Computed values

| crystal | symmetry | functional | result |
|---|---|---|---|
| MnCaI4 | C2/m | r2SCAN+U+rVV10 | calculated band gap 3.24 eV |
| CoW2B2 | Immm | r2SCAN meta-GGA | states at the Fermi level per eV per atom of its element (W 5d) 0.51; states at the Fermi level per eV per atom of its element (Co 3d) 1.05; states at the Fermi level per eV per atom of its element (B 2p) 0.096 |